With PBE0-D3(BJ)/SMD//B3LYP-D4, we obtain for the aqueous cleavage of the Si-O bond of Si(CH3)3-OSi(OH)3 (a cluster model of a silylated oxide or low-k film) by H3PO4 with H3O⁺ (reactants plus 3 explicit H2O, preformed etchant complex conc. 1 M, direct non-adduct route) (remark: this method missed its lab check) a G_rel of the reactant complex (RC) at 25 °C, with the infinitely separated reactants set to zero of 11.8 kJ/mol, a Gibbs free energy of the transition state (Si–O formation, Si–O cleavage and 2 H transfers) relative to the separated reactants at 25 °C of 100.0 kJ/mol and a Gibbs free energy change from the separated reactants to the product complex at 25 °C of -0.6 kJ/mol.

With PBE0-D3(BJ)/SMD//B3LYP-D4, we obtain for the aqueous oxidation of the Ge-Ge bond of GeH3-GeH3 (a cluster model of germanium) by HO2⁻ (one-step oxidation pathway at c_etchant = 1 M, model with 3 additional explicit H₂O) (remark: this method missed its lab check) a G_rel of the reactant complex (RC) at 25 °C, with the infinitely separated reactants set to zero of 18.4 kJ/mol, a Gibbs energy of the transition state relative to the separated reactants (2 Ge-O bonds form, Ge-Ge breaks, O-O breaks and H transfer, 25 °C) of 110.8 kJ/mol and a Gibbs free energy change from the separated reactants to the product complex at 25 °C of -315.2 kJ/mol.

Calculations on HF₂⁻ attack on a SiH(GeH₃)(OH)-GeH₃ cluster representing SiGe with Si–Ge bond rupture in aqueous medium (with 3 extra explicit water molecules and 1 M etchant, via an associative route) with ωB97M-V/C-PCM//B3LYP-D4 (remark: this method missed its lab check) yield a G_rel of the reactant complex (RC) at 25 °C, with the infinitely separated reactants set to zero of 22.6 kJ/mol, a ΔG‡(TS1) vs. separated reactants (Si–F formation, 25 °C) of 46.2 kJ/mol, a Gibbs free energy of the first intermediate (adduct) relative to the separated reactants at 25 °C of 29.8 kJ/mol, a ΔG_TS2 relative to the free reactants (Si-Ge breaking, T = 25 °C) of 41.4 kJ/mol, a relative free energy of the bond-cleaved second intermediate bearing a new group on its center (25 °C, sum of isolated reactants set to zero) of 38.3 kJ/mol and a TS3 free energy referenced to the free reactants (Si-F bond making, 25 °C) of 52.0 kJ/mol.

Calculations on the aqueous oxidation of the Si-H bond of Si(OSiH3)3-H (a cluster model of silicon's native oxide) by HO2⁻ (multistep oxidation in 1 M etchant with 3 extra explicit solvent waters) with LC-ωPBE-D3(BJ)/SMD//B3LYP-D4 (remark: this method missed its lab check) yield a G_rel of the reactant complex (RC) at 25 °C, with the infinitely separated reactants set to zero of 27.6 kJ/mol, a ΔG‡(TS1) vs. separated reactants (Si–O formation, 25 °C) of 36.2 kJ/mol, a Gibbs free energy of the intermediate (adduct) relative to the separated reactants at 25 °C of 4.3 kJ/mol, a G(TS2) − G(separated reactants) for H–O bond making, Si–H and O–O bond breaking and H transfer at 25 °C of 87.9 kJ/mol and a Gibbs free energy change from the separated reactants to the product complex at 25 °C of -460.2 kJ/mol.

With ωB97M-V/C-PCM//B3LYP-D4, we obtain for Si–C bond cleavage in the SiC or SiCO cluster model Si(OH)₃-C(SiH₃)₃ by OH⁻ in aqueous solution (with 3 extra explicit water molecules and 1 M etchant, via an associative route) (remark: this method missed its lab check) a G_rel of the reactant complex (RC) at 25 °C, with the infinitely separated reactants set to zero of -23.9 kJ/mol, a ΔG‡(TS1) vs. separated reactants (Si–O formation, 25 °C) of 33.0 kJ/mol, a Gibbs free energy of the intermediate (adduct) relative to the separated reactants at 25 °C of 12.5 kJ/mol, a G(TS2) − ΣG(isolated reactants) for Si–C bond breaking with H transfer at 25 °C of 38.3 kJ/mol and a Gibbs free energy change from the separated reactants to the product complex at 25 °C of -77.9 kJ/mol.

With PBE0-D3(BJ)/SMD//B3LYP-D4, we obtain for B–N bond cleavage in B(OH)₂-NHSiH₃ (a cluster model of SiBN) by HF in aqueous solution (with 3 extra explicit water molecules and 1 M etchant, via an associative route) (remark: this method missed its lab check) a G_rel of the reactant complex (RC) at 25 °C, with the infinitely separated reactants set to zero of 17.3 kJ/mol, a ΔG‡(TS1) vs. separated reactants (B–F formation + H transfer, 25 °C) of 73.7 kJ/mol, a Gibbs free energy of the first intermediate (adduct) relative to the separated reactants at 25 °C of 48.9 kJ/mol, a ΔG(separated reactants → TS2) at 25 °C with 2 H transfers in TS2 of 48.8 kJ/mol, a G(INT2, adduct) − G(separated reactants) at 25 °C of -0.7 kJ/mol and a Gibbs free energy of TS3 (B-N bond cleavage) relative to the separated reactants at 25 °C of 16.8 kJ/mol.